Simulation summary

When the MoO₂F₂ + TiCl₄ → MoO₂ClF + TiCl₃F ligand-exchange transition state in the gas phase (2-step reaction in the singlet state, step 2) is calculated with ωB97X-D3(BJ), the Ti-F bond distance (bond that forms during the reaction) is 1.96 Å and the Ti-F MBO (bond formed on reaction) is 0.43.